DFT results

With HSE06 on r2SCAN geometries, we obtain for an In atom (bonded to 4 O and 1 H; to 4 O without the defect; 2.07 Å from the defect) at an O vacancy holding one H (charge -1; as H on metal; the missing O was bonded to 3 In; nearest metals In at 1.7 Å, In at 2.3 Å, In at 2.5 Å, In at 3.0 Å and In at 3.0 Å) in amorphous In-Zn-O with In:Zn = 2:1 (remark: such values missed their lab check, which had only other elements; a learned potential made the glass; the structure isn't a minimum in HSE06; it may ionize in a larger cell; metals trap two of the electrons, and in HSE06 such forms are almost never as stable as charge +1) a ¹¹⁵In quadrupolar coupling constant C_Q of 264 MHz.
With HSE06 on r2SCAN geometries, we obtain for an In atom (bonded to 6 O; 3.25 Å from the defect) at an O vacancy holding two H (charge 0; as two H on metals; the missing O was bonded to 3 In; nearest metals In at 1.9 Å, In at 2.3 Å, In at 2.4 Å, Zn at 3.2 Å and Zn at 3.3 Å) in amorphous In-Zn-O with In:Zn = 1:1 (remark: such values missed their lab check, which had only other elements; a learned potential made the glass; includes a lasting rearrangement of the glass) a ¹¹⁵In quadrupolar coupling constant C_Q of 179 MHz.
Calculations on an In atom (bonded to 5 O at 2.05 to 2.39 Å) in amorphous In-Ga-Zn oxide (In:Ga:Zn = 2:1:2) (defect-free, quenched sample 6) with r2SCAN with semicore states (remark: such values missed their lab check, which had only other elements; a learned potential made the glass) yield a ¹¹⁵In quadrupolar coupling constant C_Q of 283 MHz.
Calculations on an In atom (bonded to 5 O; 2.62 Å from the defect) at an O vacancy holding two H (charge +2; as one H on metal and a hydroxyl; the missing O was bonded to 3 In; nearest metals In at 1.9 Å, In at 2.2 Å, In at 2.7 Å, In at 3.1 Å and In at 3.3 Å) in amorphous In-Zn-O with In:Zn = 5:1 with HSE06 on r2SCAN geometries (remark: such values missed their lab check, which had only other elements; a learned potential made the glass) yield a ¹¹⁵In quadrupolar coupling constant C_Q of 265 MHz.
Calculations on an In atom (bonded to 5 O; to 6 O without the defect; 2.60 Å from the defect) at an O vacancy with one H 2.6 Å away (charge -1; as H on metal; the missing O was bonded to 3 In and 1 Zn; the metals nearest to the vacant site are In at 1.8 Å, Zn at 2.3 Å, In at 2.3 Å, In at 2.6 Å and Zn at 2.8 Å) in amorphous In-Ga-Zn-O (In:Ga:Zn = 2:1:3) with r2SCAN meta-GGA (remark: such values missed their lab check, which had only other elements; a learned potential made the glass; it may ionize in a larger cell; metals trap two of the electrons, and in HSE06 such forms are almost never as stable as charge +1) yield a ¹¹⁵In quadrupolar coupling constant C_Q of 235 MHz and a quadrupole asymmetry parameter η of 0.66.
Calculations on an In atom (bonded to 6 O at 2.13 to 2.42 Å) in amorphous In-Ga-Zn oxide (In:Ga:Zn = 10:1:1) (defect-free, quenched sample 6) with r2SCAN with semicore states (remark: such values missed their lab check, which had only other elements; a learned potential made the glass) yield a ¹¹⁵In quadrupolar coupling constant C_Q of -188 MHz.
Calculations on an In atom (bonded to 6 O; to 5 O without the defect; 2.75 Å from the defect) at interstitial H (charge -1; as a hydroxyl; nearest metals In at 2.5 Å, In at 2.7 Å, In at 2.7 Å, In at 2.7 Å and In at 2.8 Å) in amorphous In-Ga-O with In:Ga = 2:1 with HSE06 on r2SCAN geometries (remark: such values missed their lab check, which had only other elements; a learned potential made the glass; metals trap two of the electrons, and in HSE06 such forms are almost never as stable as charge +1; includes a lasting rearrangement of the glass) yield a ¹¹⁵In quadrupolar coupling constant C_Q of -86 MHz.
With r2SCAN meta-GGA, we obtain for an In atom (bonded to 6 O; to 5 O without the defect; 3.54 Å from the defect) at interstitial H (charge +1; as a hydroxyl; nearest metals Zn at 2.5 Å, In at 2.6 Å, In at 2.6 Å, In at 3.3 Å and Zn at 3.4 Å) in amorphous In-Ga-Zn-O (In:Ga:Zn = 4:1:1) (remark: such values missed their lab check, which had only other elements; a learned potential made the glass; the sign means little, as η is near 1) a ¹¹⁵In quadrupolar coupling constant C_Q of 225 MHz and a quadrupole asymmetry parameter η of 0.90.
With r2SCAN with semicore states, we obtain for an In atom (bonded to 5 O at 2.09 to 2.19 Å) in amorphous In-Ga-O with In:Ga = 3:1 (defect-free, quenched sample 7) (remark: such values missed their lab check, which had only other elements; a learned potential made the glass) a ¹¹⁵In quadrupolar coupling constant C_Q of 218 MHz.
Calculations on an In atom (bonded to 6 O at 2.09 to 2.53 Å) in amorphous In2O3 (defect-free, quenched sample 6) with LAK on r2SCAN geometries (remark: such values missed their lab check, which had only other elements; a learned potential made the glass) yield a ¹¹⁵In quadrupolar coupling constant C_Q of 325 MHz.
Calculations on an In atom (bonded to 5 O; 2.39 Å from the defect) at interstitial H (charge +1; as a hydroxyl; nearest metals In at 2.4 Å, Zn at 2.6 Å, In at 2.6 Å, In at 2.9 Å and Ga at 3.0 Å) in amorphous In-Ga-Zn oxide (In:Ga:Zn = 3:1:1) with LAK on r2SCAN geometries (remark: such values missed their lab check, which had only other elements; a learned potential made the glass) yield a ¹¹⁵In quadrupolar coupling constant C_Q of 219 MHz.
Calculations on an In atom (neighbours O at 2.13, 2.15, 2.16, 2.20 and 2.22 Å; H at 1.88 Å; nearest metal Ga at 3.08 Å; 1.88 Å from the defect) at an O vacancy holding two H (charge +2; as one H on metal and a hydroxyl; the missing O was bonded to 2 In and 1 Ga; nearest metals In at 2.0 Å, In at 2.1 Å, Ga at 2.8 Å, Ga at 3.0 Å and Ga at 3.4 Å) in amorphous In-Ga-Zn-O (In:Ga:Zn = 3:2:1) with HSE06 on r2SCAN geometries (remark: such values missed their lab check, which had only other elements; a learned potential made the glass; the sign means little, as η is near 1) yield a ¹¹⁵In quadrupolar coupling constant C_Q of 118 MHz and a quadrupole asymmetry parameter η of 0.95.
Calculations on an In atom (bonded to 5 O; to 6 O without the defect; 2.92 Å from the defect) at an O vacancy (charge +2; the missing O was bonded to 1 In and 2 Ga; nearest metals Ga at 1.9 Å, In at 2.0 Å, Ga at 2.2 Å, In at 2.9 Å and Ga at 3.6 Å) in amorphous In-Ga-Zn-O (In:Ga:Zn = 2:3:1) with r2SCAN meta-GGA (remark: such values missed their lab check, which had only other elements; a learned potential made the glass; includes a lasting rearrangement of the glass) yield a ¹¹⁵In quadrupolar coupling constant C_Q of -91 MHz and a quadrupole asymmetry parameter η of 0.83.
With LAK on r2SCAN geometries, we obtain for an In atom (bonded to 5 O; 3.75 Å from the defect) at an O vacancy with one H 3.0 Å away (charge +1; as H on metal; the missing O was bonded to 2 In and 2 Ga; the metals nearest to the vacant site are In at 2.2 Å, Ga at 2.4 Å, Ga at 2.4 Å, In at 2.8 Å and Ga at 3.4 Å) in amorphous In-Ga-O with In:Ga = 1:1 (remark: such values missed their lab check, which had only other elements; a learned potential made the glass; the sign means little, as η is near 1) a ¹¹⁵In quadrupolar coupling constant C_Q of -269 MHz.
With LAK on r2SCAN geometries, we obtain for an In atom (neighbours O at 2.05, 2.13, 2.15, 2.17 and 2.38 Å; nearest metal Zn at 2.79 Å; 3.98 Å from the defect) at interstitial H (charge +1; as a hydroxyl; nearest metals Zn at 2.4 Å, Zn at 2.5 Å, Zn at 2.5 Å, In at 2.6 Å and In at 2.7 Å) in amorphous In-Ga-Zn-O (In:Ga:Zn = 5:1:3) (remark: such values missed their lab check, which had only other elements; a learned potential made the glass; the structure isn't a minimum in HSE06; includes a lasting rearrangement of the glass) a ¹¹⁵In quadrupolar coupling constant C_Q of -258 MHz and a quadrupole asymmetry parameter η of 0.71.
With LAK on r2SCAN geometries, we obtain for an In atom (with a share of the trapped electrons; neighbours O at 2.16, 2.17, 2.24, 2.26 and 2.57 Å; nearest metal In at 2.80 Å; 1.91 Å from the defect) at an O vacancy with one H 2.3 Å away (charge -1; as H on metal; the missing O was bonded to 3 In and 1 Ga; the metals nearest to the vacant site are In at 1.9 Å, In at 1.9 Å, Ga at 2.1 Å, In at 2.6 Å and Ga at 3.6 Å) in a-InGaZnO4 (remark: such values missed their lab check, which had only other elements; a learned potential made the glass; it may ionize in a larger cell; metals trap two of the electrons, and in HSE06 such forms are almost never as stable as charge +1) a ¹¹⁵In quadrupolar coupling constant C_Q of -235 MHz and a quadrupole asymmetry parameter η of 0.29.
With r2SCAN meta-GGA, we obtain for an In atom (bonded to 5 O; to 6 O without the defect; 2.60 Å from the defect) at an O vacancy (charge 0; the missing O was bonded to 3 In and 1 Ga; nearest metals Ga at 1.6 Å, In at 1.8 Å, In at 2.6 Å, In at 2.7 Å and Ga at 3.2 Å) in amorphous In-Ga-Zn-O (In:Ga:Zn = 1:4:1) (remark: such values missed their lab check, which had only other elements; a learned potential made the glass) a ¹¹⁵In quadrupolar coupling constant C_Q of 204 MHz and a quadrupole asymmetry parameter η of 0.60.
Calculations on an In atom (bonded to 5 O at 2.07 to 2.25 Å) in amorphous In-Ga oxide (In:Ga = 1:2) (defect-free, quenched sample 7) with LAK on r2SCAN geometries (remark: such values missed their lab check, which had only other elements; a learned potential made the glass) yield a ¹¹⁵In quadrupolar coupling constant C_Q of -132 MHz.
With r2SCAN meta-GGA, we obtain for an In atom (bonded to 5 O; 3.64 Å from the defect) at an O vacancy holding one H (charge +1; as H on metal; the missing O was bonded to 2 Ga and 1 Zn; nearest metals Ga at 1.6 Å, Zn at 2.6 Å, Ga at 2.7 Å, Ga at 2.9 Å and Ga at 3.1 Å) in amorphous In-Ga-Zn-O (In:Ga:Zn = 1:2:1) (remark: such values missed their lab check, which had only other elements; a learned potential made the glass) a ¹¹⁵In quadrupolar coupling constant C_Q of -110 MHz and a quadrupole asymmetry parameter η of 0.61.
Calculations on an In atom (bonded to 4 O; 2.50 Å from the defect) at interstitial H (charge -1; as H on metal; nearest metals Zn at 1.7 Å, In at 1.9 Å, Zn at 2.2 Å, In at 2.5 Å and Zn at 2.9 Å) in amorphous In-Zn-O with In:Zn = 1:3 with r2SCAN meta-GGA (remark: such values missed their lab check, which had only other elements; a learned potential made the glass; usually not the lowest form at this charge) yield a ¹¹⁵In quadrupolar coupling constant C_Q of 276 MHz and a quadrupole asymmetry parameter η of 0.81.
Calculations on an In atom (bonded to 6 O; 2.71 Å from the defect) at interstitial H (charge -1; as a hydroxyl; nearest metals Zn at 2.2 Å, Zn at 2.2 Å, Zn at 2.6 Å, In at 2.7 Å and In at 2.9 Å) in amorphous In-Zn-O with In:Zn = 1:2 with r2SCAN meta-GGA (remark: such values missed their lab check, which had only other elements; a learned potential made the glass; it may ionize in a larger cell; metals trap two of the electrons, and in HSE06 such forms are almost never as stable as charge +1) yield a ¹¹⁵In quadrupolar coupling constant C_Q of 200 MHz and a quadrupole asymmetry parameter η of 0.28.
With LAK on r2SCAN geometries, we obtain for an In atom (bonded to 5 O at 2.06 to 2.30 Å) in amorphous In-Ga-Zn-O (In:Ga:Zn = 1:1:2) (defect-free, quenched sample 7) (remark: such values missed their lab check, which had only other elements; a learned potential made the glass) a ¹¹⁵In quadrupolar coupling constant C_Q of 319 MHz.
With r2SCAN with semicore states, we obtain for an In atom (bonded to 5 O at 2.09 to 2.27 Å) in amorphous In-Ga-Zn-O (In:Ga:Zn = 5:1:6) (defect-free, quenched sample 7) (remark: such values missed their lab check, which had only other elements; a learned potential made the glass) a ¹¹⁵In quadrupolar coupling constant C_Q of -185 MHz.
Calculations on an In atom (bonded to 6 O at 2.05 to 2.45 Å) in amorphous In-Ga-Zn oxide (In:Ga:Zn = 1:3:2) (defect-free, quenched sample 8) with LAK on r2SCAN geometries (remark: such values missed their lab check, which had only other elements; a learned potential made the glass) yield a ¹¹⁵In quadrupolar coupling constant C_Q of 252 MHz.